Calculated properties

Task: estimate the r2SCAN+rVV10 result for C₁₀H₁₁ClCuN₄O (P-1, triclinic).
Answer: magnetic moment 0.00 μB per atom

Q: What does DFT (r2SCAN) give for CoPt₂Sn₄ (R-3m, rhombohedral)?
A: The magnetic moment is 0.00 μB per atom.

Task: estimate the DFT (r2SCAN) result for Nb2WMn (Fm-3m).
Answer: magnetic moment 0.00 μB per atom

Task: estimate the r2SCAN+U result for BaYCuCoO₅ (P4/nmm, tetragonal).
Answer: magnetic moment 0.00 μB per atom

Q: What does DFT (r2SCAN) give for Ti₄CrSi₃ (I4/mcm, tetragonal)?
A: The magnetic moment is 0.00 μB per atom.

Q: What does DFT (r2SCAN) give for LuNpO₄ (P4/mmm, tetragonal)?
A: The magnetic moment is 0.33 μB per atom.

Q: What does DFT (r2SCAN) give for Cr₂CoRu (Pmmm, orthorhombic)?
A: The magnetic moment is 0.75 μB per atom.

Task: estimate the DFT (r2SCAN) result for cubic Laves phase GdMg₂.
Answer: magnetic moment 0.00 μB per atom